Zn2CdMgS4 (P3m1, #156) was studied in MACE-MPA-0 (machine-learned potential), where its bulk modulus equals 60 GPa.
Within EAM (force field), Co3Cu5 (P-6m2, #187) is found to have a bulk modulus of 132 GPa.